Task: estimate the r²SCAN + Boltzmann transport with electron-phonon scattering result for bcc W.
Answer: phonon-limited electrical resistivity at 295 K 4.93 μΩ·cm and electron mean free path at 295 K, ρλ/ρ_ph 18.0 nm

Q: What does LDA give for polar orthorhombic (Pca21) ZrO₂ with Mg on 3.12% of the cation sites and compensating vacancies on 1.56% of the O sites ((001) film at -1% biaxial strain, one quasi-random Zr31MgO63 cell, single domain, axis 1 the long one and 3 along the polarization as counted from fluorite) (remark: not checked against measurements)?
A: The elastic modulus C44 is 81 GPa, the elastic modulus C55 is 88 GPa and the elastic modulus C66 is 126 GPa.

Q: What does HSE06 on r²SCAN geometries give for an In atom (bonded to 6 O at 2.07 to 2.41 Å) in amorphous multicomponent oxide with In, Ga and Zn cations in a mole ratio of 1:1:2 (defect-free, quenched sample 3) (remark: such values missed their lab check, which had only other elements; a learned potential made the glass)?
A: The C_Q (e²qQ/h) of ¹¹⁵In is 315 MHz.

Q: What does PBEsol give for N on O's site in a stack of orthorhombic Hf0.5Zr0.5O2 between TiN(111) electrodes with 5.6 more O per nm² (1.3 Å from the electrode's outer plane at interface 2, at a site bonded to 3 Ti + 1 Zr, 6.3×10¹³ per cm²) (remark: one site in one model; not checked against measurements)?
A: The E_f at the electrode's E_F (N₂ and O₂ molecule references) is 2.21 eV.

Task: estimate the ωB97X-D3(BJ) result for gaseous AlMe(O2CH) (name: (formato)(methyl)aluminium).
Answer: Al Hirshfeld charge 0.39 e, sum of Hirshfeld atomic charges over the CH3 ligand -0.18 e, Hirshfeld charge on the formato ligand -0.20 e, net Hirshfeld spin population at the Al site 0.80, Hirshfeld spin population on CH₃ 0.11 and Hirshfeld spin population on the formato ligand 0.09

Task: estimate the LDA on r²SCAN+rVV10 geometries result for N in place of O at the 180° domain wall on (010) in polar orthorhombic (Pca21) Hf0.5Zr0.5O2 (with the tetragonal pattern reversed and the polar layers in register, which is locally Pbca, cations ordered in planes that alternate along c, at +1% biaxial strain across the polar axis, charge -1, defect at (0.25, 0.25, 0.25) of the non-polar parent's cell, 4-fold O site, one defect per 53 Å² of wall, wall moving with oxygen crossing the cation plane) (remark: not checked against measurements).
Answer: E_b of the pristine domain wall (same wall area) 0.783 eV

Q: What does transition-state theory on rev-vdW-DF2//r²SCAN+rVV10 give for the reaction MoO2Cl2 → MoO2Cl* + Cl* at a full inhibitor layer of methoxytrimethylsilane (bound by SiMe3(OMe) → SiC4H11O* + ½ H2; 2.6 per nm²) on Mo(110) (clean surface) (1.54 nm² cell, gas at 10 Pa) (remark: not checked against measurements; an unconfirmed saddle; with estimated vibrations)?
A: The Arrhenius activation energy E_a with the adsorbed state as initial state, T = 400 °C is 0.10 eV, the log10 of the first-order rate constant for reaction of the adsorbed species, in s⁻¹, at 400 °C is 12.5, the log10 of the rate constant of the reverse reaction in s⁻¹ at 400 °C is 10.0 and the log10 of the one-way (forward) rate per site in s⁻¹ at 400 °C, with no reverse reaction is 4.2.

Task: estimate the r²SCAN+rVV10 result for a surface Ga atom (bonded to 3 As, and to O of the adsorbate; 0.4 Å below the adsorbate-free surface's top heavy atom) beside intact adsorbed acetylacetone (enol) on bare GaAs(110) (coverage 0.74 per nm²).
Answer: shortest Ga–As bond 2.44 Å, maximum Ga–As bond length 2.45 Å and surface–adsorbate Ga–O bond length 2.04 Å

Q: What does HSE06 ΔSCF on r²SCAN+rVV10 geometries give for a Hf atom (in C13H17Hf; bonded to 11 C, and to O of the surface) of the adsorbed product of the step O-H* + Hf(MeCp)2Me(OMe) → O-Hf(MeCp)2Me* + MeOH on α-cristobalite SiO2(101) with 4.9 single silanols per nm² (coverage 0.61 per nm²) (remark: not checked against measurements; the product may have lower forms; less sure for a transition metal in a compound)?
A: The core-level Hf 4f7/2 binding-energy shift (relative to Hf bonded to O and 11 C in gaseous Hf(MeCp)2Me(OMe)) is 0.51 eV.

Task: estimate the r²SCAN-D4//PBE0-D3(BJ) result for the gas-phase reaction SeBr2 + NH3 → SeBr(NH2) + HBr (remark: not checked against measurements).
Answer: enthalpy of reaction at 298 K 27.6 kJ mol⁻¹

Task: estimate the rev-vdW-DF2 result for (CH₃)₃CN* → CH₃C(CH₂)(CH₃)N* + H* on Si-terminated tetragonal MoSi₂(112) with 16.9 preadsorbed Si atoms/nm² (1.24 nm² cell) (remark: this method missed its lab check on clean surfaces' barriers; the layer has a lower arrangement that the search missed; the surface itself rearranges; counts from the reactant's rearranged layer).
Answer: transition-state destabilisation relative to the clean surface, both energies referenced to the gas (positive = less stable) -0.07 eV

Q: What does ωB97M-V//ωB97X-D3(BJ) give for the gas-phase dissociation GeF4(PH3)⁺ (in loosely held pieces) → GeF3(PH3) + F⁺ (remark: not checked against measurements)?
A: The ΔE_diss(0 K) is 12.86 eV.

Q: What does HSE06 on r²SCAN geometries give for an O atom (bonded to 2 In and 1 Zn; 2.70 Å from the defect) at interstitial H (charge -1; as H on metal; nearest metals In at 2.0 Å, In at 2.0 Å, Zn at 2.4 Å, Zn at 2.9 Å and In at 3.1 Å) in InGaZnO₄ in a low-density amorphous state at 5.53 g/cm³ (remark: such values missed their lab check; a learned potential made the glass; usually not the lowest form at this charge)?
A: The electric quadrupole coupling constant C_Q of the O-17 nucleus is 4.84 MHz.

Task: estimate the PBEsol result for beryllium interstitial migration in beta-Si₃N₄ in No. 176 (path: the lowest for long-range travel along one line, charge +2) (remark: a rival form or path lies close; not checked against measurements).
Answer: lowest principal value of the elastic dipole difference, saddle point minus orientation-averaged ground state (positive = expansive) -8.8 eV, second-largest eigenvalue of the migration dipole tensor P_sad − ⟨P_gs⟩, ground state averaged over its orientations, positive sign for dilation -7.8 eV and highest principal value of the activation elastic dipole tensor (saddle point minus orientation-averaged ground state, positive for expansion) -0.1 eV

Q: What does transition-state theory on r²SCAN+rVV10 give for the reaction C3H9Si* + H2O → C3H10OSi + H* at a full inhibitor layer of (dimethylamino)trimethylsilane (bound by SiMe3(NMe2) + H* → SiC3H9* + C2H7N; 3.0 per nm²) on hydroxylated (1̄11) surface of monoclinic ZrO₂, with 4.5 bridging OH groups per nm² (1.33 nm² cell, gas at 10 Pa) (remark: this method missed its lab check on layers' densities and losses; a lower path may exist; with estimated vibrations)?
A: The log10 of the pre-exponential factor for the reaction from the adsorbed state in s⁻¹ at 250 °C is 12.0 and the log10 of the first-order rate constant for reaction of the adsorbed species, in s⁻¹, at 250 °C is -0.2.

Q: What does harmonic transition-state theory on r²SCAN+rVV10//rev-vdW-DF2 give for the dissociation of adsorbed SiH₃SiH₂SiH₂ into adsorbed SiH₂SiH₂ and SiH₃ on the Si-terminated Mo₅Si₃(110) surface (remark: the same calculation in rev-vdW-DF2 missed its lab check on barriers)?
A: The log10 of the backward rate constant in site⁻¹ s⁻¹ at 300 °C and unit coverages is 0.3.

Task: estimate the PBE0-D3(BJ)//ωB97X-D3(BJ) result for the gas-phase ligand exchange Al(CH3)3 + Si2H6 → AlH(CH3)2 + CH3SiH2SiH3 (remark: not checked against measurements).
Answer: ΔH‡(298 K) relative to separated reactants on the singlet surface 71.2 kJ mol⁻¹

Q: What does RPBE on rescaled rev-vdW-DF2 geometries give for substitutional Al at the Si site 2.6 Å below the Si/Ti-terminated Ti₅Si₃(0001) surface (remark: the same calculation in rev-vdW-DF2 missed its lab check on pure metals)?
A: The substitutional energy of Al at the Si site (μ_Al and μ_Si from the pure solids) is 1.20 eV and the segregation energy relative to the equivalent site 5.1 Å below the surface (negative if this site is favored) is -0.07 eV.

Q: What does scalar-relativistic PBE0 give for an isolated neutral In–Ir atom pair (lowest electronic state found, relative to the separate atoms) (remark: not checked against measurements)?
A: The interatomic potential at 0.4 Å is 8287.7 eV, the interatomic potential at 0.45 Å is 5748.3 eV, the interatomic potential at 0.5 Å is 4114.9 eV, the interatomic potential at 0.6 Å is 2259.7 eV, the interatomic potential at 0.7 Å is 1294.7 eV and the interatomic potential at 0.8 Å is 759.4 eV.

Q: What does r2SCAN give for Cu Σ5 (001) twist GB (fcc) with Co (substituting on the most open Cu site, one solute atom per 0.64 nm²) (remark: this method missed its lab check)?
A: The impurity segregation energy with respect to the substitutional position in bulk Cu (negative = attractive) is -0.06 eV.

Q: What does r²SCAN+rVV10 give for initially clean wurtzite-structure ZnO(101̄0) after S-for-O substitution at 0.7 nm⁻² (1.34 nm² cell) (remark: from a provisional projection)?
A: The average Zn-O back-bond ICOHP before surface modification (bonds that stay intact, surface Zn that receives 1 added S) is -2.03 eV and the ICOHP_avg,after of retained Zn–O back bonds for surface Zn coordinated by 1 added S is -2.01 eV.

Task: estimate the r2SCAN result for Y,Sc-codoped polar orthorhombic (Pca2_1) ZrO₂ with Y on 3.12% and Sc on 3.12% of the cation sites and compensating vacancies on 1.56% of the O sites (stress-free, one quasi-random Zr30YScO63 cell) (remark: not checked against measurements).
Answer: lattice parameter a 5.286 Å, unit-cell dimension along the b axis 5.081 Å and c-axis lattice constant 5.118 Å

Q: What does rev-vdW-DF2//r²SCAN+rVV10 give for the reaction [C2H3O2]* + AlMe3 → Me* + [C2H3O2]AlMe2* (AlMe3 = trimethylaluminium) at a full inhibitor layer of acetic acid (bound by AcOH + OH* → C2H3O2* + H2O; 5.4 per nm²), less one molecule per cell, on amorphous Al2O3 with 7.2 OH per nm² (1.11 nm² cell) (remark: not checked against measurements; a chelated product may be lower; one patch of a glass that a learned potential made; other bonds change too; the reference layer relaxed to a lower form; the slab has a lower form)?
A: The ΔE, separated reactants → adsorbed products is -0.32 eV.

Task: estimate the r²SCAN+rVV10//rev-vdW-DF2 result for the elementary step CH₃CH₂CH₂CH₂* → CH₃CH₂CH₂CH* + H* on the Ru/Si-terminated (110) surface of RuSi in the CsCl structure type (remark: the same calculation in rev-vdW-DF2 missed its lab check).
Answer: reaction barrier measured from the adsorbed reactant 0.74 eV

Q: What does scalar-relativistic ωB97M-V give for an isolated neutral V–Hf atom pair (lowest electronic state found, head-on collision, by centre-of-mass energy) (remark: not checked against measurements)?
A: The turning-point distance for a collision energy of 300 eV is 0.833 Å, the turning-point distance for a collision energy of 1000 eV is 0.619 Å and the turning-point distance for a collision energy of 3000 eV is 0.4452 Å.

Task: estimate the HSE06 (partly with r²SCAN force constants) + T-matrix and Boltzmann transport result for a Feᵢ center in wurtzite AlN (neutral, 2 unpaired electrons, 1e20 defects/cm³, 300 K, relaxation-time approximation) (remark: the same calculation in r2SCAN missed its lab check; leaves out scattering by the defect's spin or reorientation).
Answer: vibrational frequency below which modes carry 50% of the phonon heat flux 3.2 THz and phonon mean free path Λ corresponding to a normalized cumulative thermal conductivity of 50% 400 nm

Q: What does rev-vdW-DF2 give for the reaction of adsorbed H₂ with adsorbed F to give adsorbed HF and adsorbed H on the Al-terminated (110) surface of Al₃Ti (remark: not checked against measurements)?
A: The ΔE_rxn (species adsorbed separately) is 1.14 eV.

Q: What does r²SCAN on HSE06 geometries give for the Al(Si)–N(Si) center in diamond cubic Si in No. 227 (charge -1, spin 1/2, about Cs symmetry, nucleus: Al with 1 N at 1.95 Å and 3 Si at 2.45 to 2.50 Å, part of the defect, 3.67 Å from the atom with the most spin)?
A: The e²qQ/h of ²⁷Al is -3.04 MHz and the local spin population from Voronoi analysis is 0.010 electrons.

Task: estimate the r²SCAN on r²SCAN+rVV10 geometries result for Sr_Al substitutional defect at the 180° DW on (101̄0) in wz-AlN (the zigzag inversion boundary IDB*, charge -1, one defect per 93 Å² of wall, wall moving held flat) (remark: not checked against measurements; uncorrected for its images' field, which can attract the wall).
Answer: energy barrier for the domain wall to step through the defect in the easier direction 3.547 eV, ΔE‡ of the domain-wall step through the defect, harder direction 3.810 eV, overall energy barrier for the domain wall to pass the defect, easier direction 3.768 eV and overall energy barrier for the domain wall to pass the defect, harder direction 3.864 eV

Task: estimate the transition-state theory on rev-vdW-DF2//r²SCAN+rVV10 result for the reaction [C4H7O]* + Ru(tmm)(CO)3 → [C4H7O]Ru(tmm)(CO)2* + CO (Ru(tmm)(CO)3 = tricarbonyl(trimethylenemethane)ruthenium) at a full inhibitor layer of butanal (bound by butanal → C4H7O* + ½ H2; 3.8 per nm²) on Ru(0001) (clean surface) (1.57 nm² cell, gas at 10 Pa) (remark: not checked against measurements; from a constrained structure, not a true saddle; with estimated vibrations).
Answer: log10(net TOF / s⁻¹) at 150 °C, without competing reactions -25.3, log10(net TOF / s⁻¹) at 250 °C, without competing reactions -20.7 and log10(net TOF / s⁻¹) at 350 °C, without competing reactions -17.5

Q: What does ωB97X-D3(BJ) give for gaseous Si(NCO)2 (name: bis(isocyanato)silicon)?
A: The r(Si-N) (center to ligand) is 1.733 Å and the N–Si–N angle is 98 °.

Task: estimate the r2SCAN result for an O atom (bonded to 3 Ga; 1.74 Å from the defect) at an O vacancy (charge 0; the missing O was bonded to 1 In and 2 Ga; nearest metals Ga at 1.4 Å, Ga at 2.0 Å, In at 2.1 Å, Ga at 3.4 Å and Ga at 3.4 Å) in non-crystalline In-Ga oxide of metal composition In:Ga = 1:2 (remark: such values missed their lab check; a learned potential made the glass).
Answer: electric quadrupole coupling constant C_Q of the O-17 nucleus 4.93 MHz and quadrupolar asymmetry 0.58